1. IrGe (Pnma, orthorhombic), Ge 3d core-level photoemission, reference: germanium, in space group 227: r2SCAN core-electron binding energy (CEBE) measured from the Fermi level 28.78 eV, core-level ΔE_b -0.58 eV, initial-state contribution to the core-level shift -0.31 eV, BE shift due to core-hole screening -0.28 eV
2. BaNiS2O8 (C2/m, monoclinic): r2SCAN+U specific heat c_v at 298 K 0.509 kJ/(kg K)